1. elpasolite Cs2NaPuCl6: r2SCAN+U valence band edge splitting ΔEv between spin channels 1.86 eV, energy of the other spin channel's band edge above the conduction band minimum 1.68 eV
2. C20H20Cl4CuN14 (P-1): r2SCAN+rVV10 valence band edge splitting ΔEv between spin channels 0.40 eV, energy of the other spin channel's band edge above the conduction band minimum 0.00 eV
3. C5H11GdO8 (P21/m): r2SCAN+rVV10 valence band edge splitting ΔEv between spin channels 0.11 eV, energy of the other spin channel's band edge above the conduction band minimum 0.29 eV
4. K2F3 (Imma): r2SCAN meta-GGA valence band edge splitting ΔEv between spin channels 0.00 eV, energy of the other spin channel's band edge above the conduction band minimum 5.50 eV